Computed values

Task: estimate the r2SCAN+D4 result for Au₂Al₂C₃ (space group R3m) (remark: doubtful: it includes the strain energy of another functional's geometry).
Answer: formation energy 0.77 eV atom⁻¹

Q: What does LDA give for LiMgLa₂Ru₂Si₄ (space group C222) (under biaxial strain of +3% in the (001) plane, other dimensions fixed)?
A: The computed band gap is 0.00 eV.

Task: estimate the PBEsol result for CaPd₅ (space group F4̄3m).
Answer: density ρ 9.452 g/cm^3, mean distance to the closest neighbouring atom 2.753 Å, cell parameter a 7.381 Å and mean distance between the calcium site and the 16 closest atoms 3.095 Å

Task: estimate the mBEEF result for C₆H₂₈N₆S₆Ge₂ (space group P1̄).
Answer: computed band gap 3.03 eV

Q: What does PBEsol give for In₂GaPAs₂ (space group Imm2)?
A: The lowest optical phonon frequency at Γ (imaginary shown as negative) is 51.37 cm⁻¹.

Q: What does r2SCAN give for NiSe₂ (space group C2/m) (+3.6% biaxial strain parallel to (001))?
A: The maximum distance from Ni to its first-shell neighbors is 2.596 Å and the out-of-plane strain normal to (001) is -3.393 %.

Q: What does HSE06 give for BaAg₂GeS₃Se (space group P2₁) (-2% biaxial strain parallel to (100))?
A: The computed min. direct gap is 1.613 eV, the strain energy per atom is 3.592 meV/atom and the half-trace of the in-plane stress tensor (compression negative) is -1.164 GPa.

Q: What does r2SCAN give for Ga₄NbO₈ (space group C2/m)?
A: The average volume per atom is 11.5 Å3/atom.